First-principles data

Cs2LiCrH6 (No. 164) / r2SCAN / Curie Weiss temperature -2.8 K
TlAgOsCl6 (No. 5) / r²SCAN+rVV10 / Curie Weiss temperature -74 K
Sr2MnMoO6 (No. 87) / r²SCAN+U / Curie Weiss temperature 18 K
Ca2ZrMoO6 (No. 14) / r²SCAN+U / Curie Weiss temperature -10 K
Ca2MgIrO6 (No. 12) / r2SCAN / Curie Weiss temperature -323 K
cubic Rb2MnF6 / r²SCAN+U / Curie Weiss temperature -1.3 K
MnFeN2 (No. 160) / r2SCAN / Curie Weiss temperature -1860 K
Ti3Co5B2 (No. 127) / r2SCAN / Curie Weiss temperature 170 K
NbCoNiPt (No. 47) / r2SCAN (remark: With all its spins parallel, the crystal lies 31 meV per spin above this order in r2SCAN, which is far less than in the model. So its spins don't follow the model, and none of these values can be relied on) / Curie Weiss temperature -477 K
HfTi4Se8 (R-3m) / r2SCAN / Curie Weiss temperature -81 K
Co2Sn3 (No. 194) / r2SCAN / Curie Weiss temperature 153 K
MnGaAlSe4 (I-4) / r²SCAN+rVV10 / Curie Weiss temperature -37 K
Ba3CuTa2O9 (C2/m) / r²SCAN+U / Curie Weiss temperature -5.8 K
Li4Fe3AlO8 (R-3m) / r²SCAN+U / Curie Weiss temperature 54 K
Ti6ZnBi2 (No. 189) / r2SCAN / Curie Weiss temperature -4.6 K
Zr3Co2Au3 (No. 189) / r2SCAN / Curie Weiss temperature 150 K